formula & case & theory & remark & electric quadrupole coupling constant C_Q of the O-17 nucleus [MHz] & EFG tensor asymmetry \\
\hline
a-InGaZnO$_4$ model prepared by cooling at 3 K/ps & O atom (bonded to 2 Ga and 1 Zn; to 3 Ga and 1 Zn without the defect; 3.03 Å from the defect) at an O vacancy holding one H (charge +1; as H on metal; the missing O was bonded to 2 In and 1 Ga; nearest metals Ga at 1.9 Å, In at 2.0 Å, In at 2.4 Å, Ga at 3.3 Å and Zn at 3.4 Å) & r2SCAN & such values missed their lab check; a learned potential made the glass & 3.29 & 0.78 \\